PBE gives TiAl5 [P-3m1] a V/N of 16.6 Å^3/atom.
MACE-MPA-0 (machine-learned potential) gives NaCl-type FeN (remark: not the ground state) a ΔHf of 0.21 eV/atom.
MACE-MPA-0 (machine-learned potential) gives tetragonal CdMnTe2 [#115] a V/N of 34.8 Å^3/atom.
LDA gives orthorhombic KI [#63] (same cell size and shape as TlI) a calculated E_gap of 3.90 eV. Measurements on unstrained KI (Fm-3m) find a band gap of 6.17 eV.
PBEsol predicts that orthorhombic Hf2GeNbO8 [#38] has a density of electronic states g(E) within roughly 0.4 eV on either side of the Fermi level of 0.116 states/eV per atom.
PBEsol predicts that orthorhombic TaIrV [#62] (remark: without LO-TO splitting) has a top zone-centre optical mode of 330 cm-1.
r2SCAN gives a two-dimensional (2D) nanosheet of NbS2 (same cell size and shape as NbSe2) a frequency of the lowest Γ-point optical mode (negative values denote imaginary frequencies) of 186.9 cm-1.
LDA gives hexagonal TlBiS2 [#194] (remark: doubtful: the gap is so narrow that the bands may be crossed or inverted) a calculated E_gap of 0.13 eV. As measured, TlBiS2 (R-3m) has a band gap of 0.4 eV.